Calculated properties

compound; symmetry; method; energy of mixing from FeSi and FeTi in the Pm-3m structure [meV/atom]
Fe3TiSi2; P-3m1; RPA@r²SCAN; -208.9